1. SrAgSi (I-4m2): hybrid DFT (HSE06) enthalpy of formation -0.30 eV atom⁻¹
2. HfSn2 (I4/mmm): hybrid DFT (HSE06) (remark: doubtful: it includes the strain energy of another functional's geometry) enthalpy of formation -0.16 eV atom⁻¹
3. aluminum gallium telluride AlGaTe5 (I-4): LDA+SOC enthalpy of formation -0.24 eV atom⁻¹
4. Hf2TaNbGe2 (P-4m2): hybrid DFT (HSE06) enthalpy of formation -0.70 eV atom⁻¹